Calculated properties

Formula & Space group & Method & Result \\
\hline
AlB2-type HfB2 & P6/mmm & r²SCAN & DOS near E_F (about ±0.2 eV) 0.090 states/eV per atom \\
PdCuGa4 & #123 & r²SCAN & volume 16.6 Å^3/atom \\